With r2SCAN+rVV10, we obtain for Tl3AsSe3 (R3m, #160) a root-mean-square displacement of Tl along one axis at 298 K of 0.196 Å, a root-mean-square displacement of As along one axis at 298 K of 0.142 Å and a root-mean-square displacement of Se along one axis at 298 K of 0.174 Å.
Calculations on SmBS3 (Pna21) with r2SCAN yield a root-mean-square displacement of Sm along one axis at 298 K of 0.104 Å, a root-mean-square displacement of B along one axis at 298 K of 0.100 Å and a root-mean-square displacement of S along one axis at 298 K of 0.106 Å.
With r2SCAN+rVV10, we obtain for SrCl2·6H2O (P321, #150) a root-mean-square displacement of Sr along one axis at 298 K of 0.120 Å, a root-mean-square displacement of O along one axis at 298 K of 0.155 Å, a root-mean-square displacement of H along one axis at 298 K of 0.208 Å and a root-mean-square displacement of Cl along one axis at 298 K of 0.154 Å.
With r2SCAN+U, we obtain for magnesium iron platinum oxide (Mg2FePtO6) (R3, #146) a root-mean-square displacement of Mg along one axis at 298 K of 0.073 Å, a root-mean-square displacement of Fe along one axis at 298 K of 0.066 Å, a root-mean-square displacement of Pt along one axis at 298 K of 0.051 Å and a root-mean-square displacement of O along one axis at 298 K of 0.073 Å.
Calculations on SrTiGe2O7 (C2, #5) with r2SCAN yield a root-mean-square displacement of Sr along one axis at 298 K of 0.088 Å, a root-mean-square displacement of Ti along one axis at 298 K of 0.067 Å, a root-mean-square displacement of Ge along one axis at 298 K of 0.064 Å and a root-mean-square displacement of O along one axis at 298 K of 0.090 Å.
With r2SCAN+U, we obtain for cerium bromide (CeBr3) (P63/m, #176) a root-mean-square displacement of Ce along one axis at 298 K of 0.109 Å and a root-mean-square displacement of Br along one axis at 298 K of 0.117 Å.
Calculations on CrO(SeO4) (P-1, #2) with r2SCAN yield a root-mean-square displacement of Cr along one axis at 298 K of 0.067 Å, a root-mean-square displacement of Se along one axis at 298 K of 0.066 Å and a root-mean-square displacement of O along one axis at 298 K of 0.099 Å.
With r2SCAN, we obtain for zinc manganese selenide (Zn4MnSe5) (R3m, #160) a root-mean-square displacement of Zn along one axis at 298 K of 0.116 Å, a root-mean-square displacement of Mn along one axis at 298 K of 0.125 Å and a root-mean-square displacement of Se along one axis at 298 K of 0.104 Å.
Calculations on TeO3 (C2/m, #12) with r2SCAN+rVV10 yield a root-mean-square displacement of Te along one axis at 298 K of 0.078 Å and a root-mean-square displacement of O along one axis at 298 K of 0.094 Å.
Calculations on lithium neodymium iridium oxide (LiNd2IrO6) (P21/c, #14) with r2SCAN yield a root-mean-square displacement of Li along one axis at 298 K of 0.119 Å, a root-mean-square displacement of Nd along one axis at 298 K of 0.075 Å, a root-mean-square displacement of Ir along one axis at 298 K of 0.059 Å and a root-mean-square displacement of O along one axis at 298 K of 0.083 Å.
Calculations on Cu2HgSnSe2S2 (Fmm2) with r2SCAN yield a root-mean-square displacement of Cu along one axis at 298 K of 0.140 Å, a root-mean-square displacement of Hg along one axis at 298 K of 0.153 Å, a root-mean-square displacement of Sn along one axis at 298 K of 0.102 Å, a root-mean-square displacement of Se along one axis at 298 K of 0.110 Å and a root-mean-square displacement of S along one axis at 298 K of 0.109 Å.
Calculations on CaBi2PdO6 (R3) with r2SCAN yield a root-mean-square displacement of Ca along one axis at 298 K of 0.084 Å, a root-mean-square displacement of Bi along one axis at 298 K of 0.089 Å, a root-mean-square displacement of Pd along one axis at 298 K of 0.068 Å and a root-mean-square displacement of O along one axis at 298 K of 0.101 Å.
With r2SCAN, we obtain for Na3Gd(CO3)3 (Ama2) a root-mean-square displacement of Na along one axis at 298 K of 0.122 Å, a root-mean-square displacement of Gd along one axis at 298 K of 0.075 Å, a root-mean-square displacement of C along one axis at 298 K of 0.094 Å and a root-mean-square displacement of O along one axis at 298 K of 0.117 Å.
Calculations on ZnAl2SeS3 (P1, #1) with r2SCAN yield a root-mean-square displacement of Zn along one axis at 298 K of 0.107 Å, a root-mean-square displacement of Al along one axis at 298 K of 0.093 Å, a root-mean-square displacement of Se along one axis at 298 K of 0.094 Å and a root-mean-square displacement of S along one axis at 298 K of 0.096 Å.
With r2SCAN, we obtain for magnesium rhodium fluoride (MgRhF6) (P312, #149) a root-mean-square displacement of Mg along one axis at 298 K of 0.087 Å, a root-mean-square displacement of Rh along one axis at 298 K of 0.075 Å and a root-mean-square displacement of F along one axis at 298 K of 0.106 Å.
With r2SCAN, we obtain for silver manganese indium sulfide (AgMnIn4S8) (R3m, #160) a root-mean-square displacement of Ag along one axis at 298 K of 0.135 Å, a root-mean-square displacement of Mn along one axis at 298 K of 0.107 Å, a root-mean-square displacement of In along one axis at 298 K of 0.112 Å and a root-mean-square displacement of S along one axis at 298 K of 0.107 Å.
Calculations on barium nickel neptunium oxide (BaNiNpO6) (C2, #5) with r2SCAN+U yield a root-mean-square displacement of Ba along one axis at 298 K of 0.102 Å, a root-mean-square displacement of Ni along one axis at 298 K of 0.087 Å, a root-mean-square displacement of Np along one axis at 298 K of 0.077 Å and a root-mean-square displacement of O along one axis at 298 K of 0.111 Å.
Calculations on tavorite V(PO4)F with r2SCAN+U yield a root-mean-square displacement of V along one axis at 298 K of 0.068 Å, a root-mean-square displacement of P along one axis at 298 K of 0.067 Å, a root-mean-square displacement of O along one axis at 298 K of 0.091 Å and a root-mean-square displacement of F along one axis at 298 K of 0.097 Å.
Calculations on CaAg2F8 (I422) with r2SCAN yield a root-mean-square displacement of Ag along one axis at 298 K of 0.105 Å, a root-mean-square displacement of Ca along one axis at 298 K of 0.106 Å and a root-mean-square displacement of F along one axis at 298 K of 0.142 Å.
With r2SCAN+rVV10, we obtain for mercury beryllium telluride (HgBeTe2) (Cm, #8) a root-mean-square displacement of Hg along one axis at 298 K of 0.159 Å, a root-mean-square displacement of Be along one axis at 298 K of 0.120 Å and a root-mean-square displacement of Te along one axis at 298 K of 0.113 Å.
With r2SCAN, we obtain for Sr2YMnS5 (Cmc21) a root-mean-square displacement of Sr along one axis at 298 K of 0.111 Å, a root-mean-square displacement of Y along one axis at 298 K of 0.095 Å, a root-mean-square displacement of Mn along one axis at 298 K of 0.111 Å and a root-mean-square displacement of S along one axis at 298 K of 0.111 Å.